According to r2SCAN+rVV10, chlorine-modified NiSi(010) (initially bare, 0.9 adsorbed Cl/nm², Pnma indexing with b as the smallest lattice constant) (cell area 1.13 nm²) (remark: from a provisional projection; the starting surface has a lower form) has an average ICOHP of intact back bonds to Ni and Si before modification, for surface Si that bonds to 1 added Cl of -2.53 eV and a mean ICOHP of the unbroken Si–Ni and Si–Si backbonds after surface modification (surface Si bound to 1 of the added Cl atoms) of -2.34 eV.